Computed values

* monoclinic (P21/c) ZrO2 with Sr on 3.12% of the cation sites and compensating vacancies on 1.56% of the O sites, clamped to the polar phase's (001) plane at +1% biaxial strain, in its own lowest orientation, one quasi-random Zr31SrO63 cell: r²SCAN+rVV10 Z*(Sr), mean 2.67 e, Z*(Zr), mean 5.27 e, Z*(O), mean -2.63 e
* gas-phase dissociative ionization e⁻ + HfMeF → HfMe + F⁺ + 2 e⁻: ωB97M-V//ωB97X-D3(BJ) (remark: not checked against measurements; the spin-orbit correction may lower a closed shell slightly too much) thermochemical threshold at 0 K 24.24 eV
* gas-phase dissociation GaH2Ph → GaHPh + H: PBE0-D3(BJ)//ωB97X-D3(BJ) (remark: not checked against measurements) dissociation energy at 0 K 3.32 eV
* H on Se's site in free-standing monolayer 1T-SnSe2: dielectric-dependent range-separated hybrid r²SCAN thermodynamically stable charge state with the Fermi level at mid-gap 1 e, most positive thermodynamically stable charge 1 e, q_min (stable charge states) -1 e
* amorphous Si₃N₄ with 4.3×10¹⁴ cm⁻² NH₂ and 4.3×10¹⁴ cm⁻² NH, butanethiol adsorbed, slab cell with a surface area of 1.16 nm²: HSE06-D3(BJ)//r²SCAN+rVV10 (remark: not checked against measurements; one patch of a glass that a learned potential made; the slab has a lower form) adsorption energy for molecular (undissociated) adsorption, negative if favourable -0.88 eV
* hexagonal La2O3 (P-3m1), Sc on La's site, in the growth that favours it most, with chemical potentials relative to the elements of -0.79 eV for Sc and 0 eV for La: r²SCAN with HSE06 band edges (remark: not checked against measurements) ΔE_f(q = +2) with the Fermi energy at the VBM -0.49 eV, ΔE_f(q = 0) with the Fermi energy at the VBM 1.17 eV, ΔE_f(q = -1) with the Fermi energy at the VBM 5.99 eV, formation energy (E_F = E_g/2) 1.17 eV
* Cu (Fm-3m), W-O pair (W on Cu's site and interstitial O), 108-site supercell, 4.11 Å apart, sharing 1 host neighbour, O beside 6 Cu: r2SCAN relaxation volume difference ΔΩ_rel (pair minus sum of isolated defects) 0.1 Å^3, maximum displacement d_max of the host atoms 0.22 Å, Bader charge on W 0.57 e, minimum W-Cu distance 2.51 Å, off-centre shift of tungsten relative to its lattice site 0.05 Å, Bader charge on O -1.15 e
* L12 Al3Sc(111) / 11 atomic planes of Ta-terminated rock-salt TaN(111) / L12 Al3Sc(111) junction, stack listed bottom to top, 4:13:4 surface unit cells, maximum strain 2.1%, twist between close-packed rows of successive crystals 14° then 14°, leads twinned: r2SCAN (remark: an idealized interface) layer spacing where the lower Al₃Sc slab meets TaN 2.41 Å, minimum Al-N distance at the interface between the lower Al₃Sc and the TaN 3.55 Å, minimum Al-Ta distance at the interface between the lower Al₃Sc and the TaN 2.65 Å, minimum Sc-N distance at the interface between the lower Al₃Sc and the TaN 3.77 Å, minimum Sc-Ta distance at the interface between the lower Al₃Sc and the TaN 2.86 Å
* cuprite (cuprous oxide), Ag_Cu: HSE06 closest silver–oxygen distance, charge state 0 2.10 Å, distance of the Ag atom from the lattice site, charge 0 0.00 Å
* aqueous cleavage of the Si-O bond of Si(OSiH3)(OH)2-OSiH3 (a cluster model of SiO2) by water (helped by NH4⁺), extra explicit waters: 3, etchant: 1 M, mechanism: associative: ωB97M-V/SMD//B3LYP-D4 (remark: this method missed its lab check) Gibbs free energy of association of the separated reactants into the reactant complex at 25 °C 19.2 kJ mol⁻¹, ΔG for forming the first intermediate, an adduct, from the separate reactants at 25 °C 65.1 kJ mol⁻¹, relative free energy of the second transition structure (H transfer) at 25 °C, with the sum of the isolated reactants set to zero 92.7 kJ mol⁻¹, G(INT2, adduct) − G(separated reactants) at 25 °C 91.1 kJ mol⁻¹, Gibbs free energy of the third intermediate (adduct) relative to the separated reactants at 25 °C 75.1 kJ mol⁻¹, relative Gibbs energy of TS4 (Si-O bond breaking, 25 °C, separated reactants set to zero) 78.0 kJ mol⁻¹
* Si-doped monoclinic ZrO₂ (P21/c) with 6.25% of cation sites doped and uncompensated O vacancies on 1.56% of O sites, stress-free, Zr₃₀Si₂O₆₃ SQS supercell, one configuration: r²SCAN+rVV10 (remark: not checked against measurements) energy relative to the polar orthorhombic Pca2_1 phase -25.4 meV per formula unit
* bare Mo(110), tetrakis(dimethylamido)hafnium adsorbed on a full inhibitor layer of bis(dimethylamino)dimethylsilane (bound by SiMe2(NMe2)2 → SiC6H17N2* + ½ H2; 2.0 per nm²), less one molecule per cell,, 1.54 nm² cell, gas at 10 Pa: transition-state theory on optB88-vdW//r²SCAN+rVV10 (remark: not checked against measurements; the inhibitors move aside, over an unknown barrier; with estimated vibrations) log10(θ) at adsorption-desorption equilibrium for the intact molecule, 250 °C, reactions ignored -5.6